Calculated properties

At the r²SCAN+rVV10 level, an unsupported 8-cation-layer (011) slab cleaved from ferroelectric o-HfO$_{2}$ (Pca21) (c as the polar axis, biaxial strain of +3%, OH⁻/H⁺ adsorbed on the positive/negative polar surfaces, 1 each per 39 Å²) (remark: not checked against measurements; rough, as the bare film leaves this phase) shows an energy of reaction of the pristine film with H$_{2}$O, per charge pair formed on its faces (negative if exothermic) of -1.497 eV.